Calculated properties

According to CHGNet 0.3.0 (machine-learned potential), BaIr2In5(100) surface (Immm, no. 71) (6.5 Å film) has an E_surf of 0.5 J m-2.
At the PBEsol+U level, a neutral vanadium vacancy (Vac_V) in Mg2InVO6 (R3, no. 146) (40-atom cell) shows a total magnetization of the cell of 5 μB and a maximum spin magnetic moment on a single atom of 0.653 μB.
At the PBEsol level, ScAgGa(100) surface (Immm, no. 71) (4.5 Å film) shows an E_surf of 1.4 J m-2.
At the HSEsol level, the (010) surface plane of AlNbO4 (aluminum niobate) (C2/c, no. 15) (10.1 Å film) (remark: doubtful: it includes the strain energy of another functional's geometry) shows an E_surf of 1.8 J m-2.
At the HSE06 level, In7NP6 (Cm, no. 8) shows a calculated maximum bandgap in the neighbourhood of the Fermi energy of 0.464 eV and a calculated gap between the highest occupied and lowest unoccupied levels of 0.464 eV.
According to HSE06, ZnPbS2 (P4/mmm) has a calculated electronic band gap of 0.0 eV.
According to PET-OMat-S (machine-learned potential), a neutral Ti-on-Ga antisite (site 1 of 2) in Ti2Ga5 (P4/mbm) (42-atom cell, Ga-rich) has a ΔEf of 2.5 eV.
According to HSE06, CaLa2ZrO6(11-20) surface (R-3, no. 148) (8.9 Å film) has a calculated electronic band gap of 4.7 eV.